| Formula | Symmetry | Case | Method | Remark | Result |
|---|---|---|---|---|---|
| Ni4CuTi | R3m, #160 | - | OFR2 | - | calculated band gap E_g 0.00 eV |
| Zn3AuNiPtZr3 | P3, #143 | neutral Au on the Zr site (AuZr), 27-site supercell, all Δμ = 0 relative to the elemental phases | r2SCAN | - | energy of formation 1.74 eV |
| GaRuV | I4mm, #107 | (110) face, d_slab = 10.6 Å | r2SCAN+SOC | doubtful: it includes the strain energy of another functional's geometry | specific surface energy 1.80 J/m² |
| VNbO5 | P-1, #2 | - | PET-OMAD-S (machine-learned potential) | doubtful: the cell and its end members may not have kept one structure | excess enthalpy over a mechanical mixture of C2/m Nb2O5 and C2/m V2O5 22.19 meV atom⁻¹ |
| Al5CuCo | R3m, #160 | (11-20) face, d_slab = 7.0 Å | optPBE-vdW | - | work function 4.31 eV |
| Mg12CSe11 | Cc, #9 | middle dopant–dopant configuration | r2SCAN | doubtful: the cells may be in different spin or electronic states, so their differences needn't come from the stated change | pair binding energy (negative = bound) -0.760 eV |
| ordered MoSe0.75Te1.25 | Pm, #6 | Sb substituting for Se (SbSe) (site 3 of 3), substitution level 1/6 | r2SCAN+rVV10 | - | lattice parameter a 5.990 angstrom; length of lattice vector b 3.484 angstrom; c-axis length 13.87 angstrom; average nearest-neighbor distance at the 3-coordinate dopant site 2.749 angstrom; relative change in mean atomic volume 0.284 % |
| AlGa5NP5 | Pm, #6 | Cd substituting for Ga (CdGa) (site 4 of 5), substitution level 1/10 | HSE06 | doubtful: it includes the strain energy of another functional's geometry | ΔE_sub 1.92 eV |
| TiNbZnSn | Pmmm | Pb substituting for Sn, 1 in 8 | HSE06 | doubtful: it includes the strain energy of another functional's geometry | ΔE_sub 0.86 eV |
| HgCd2Mg3S6 | Cm, #8 | neutral Cd-site vacancy (VCd) (site 2 of 2), 36-site supercell, all Δμ = 0 relative to the elemental phases | HSE06 | doubtful: it includes the strain energy of another functional's geometry | energy of formation 5.19 eV |
| MoTi3C4 | R-3m, #166 | - | r2SCAN | - | lattice parameter a 3.057 angstrom; c-axis length 30.12 angstrom; crystallographic density D_x 5.878 g/cc; mean nearest-neighbour distance 2.163 angstrom; minimum atomic pair distance r_min 2.159 angstrom |
| Ti4MgN5 | Immm, #71 | - | PBEsol | - | Debye temperature derived from elastic moduli 979.4 K |
| Sn3TiS2Se6 | - | Te substituting for S (TeS) (next to 2 Sn and 1 Ti) in a sheet, x_Te = 25% | AM05 | doubtful | conduction band minimum below the vacuum level 5.66 eV |
| Ba3SiO5 | I4/mcm, #140 | Ti substituting for Ba (TiBa) (8-fold site), substitution level 1/12 | HSE06 | - | calculated maximum gap around the Fermi energy 2.959 eV; calculated E_LUMO − E_HOMO 1.492 eV |
| ordered GaGeTe0.75S0.25 | Pm, #6 | - | rev-vdW-DF2 | - | crystallographic density D_x 5.046 g/cc; mean nearest-neighbour distance 2.497 angstrom; lattice parameter a 6.953 angstrom; length of lattice vector b 4.035 angstrom; c-axis length 11.77 angstrom; cell angle beta (conventional cell) 101.1 ° |
| VNb3N4 | P3m1, #156 | neutral Nb-site vacancy (v_Nb) (site 3 of 3), 32-atom simulation cell | HISS | - | D(E) averaged from about 0.4 eV below to about 0.4 eV above E_F 0.280 states/eV per atom |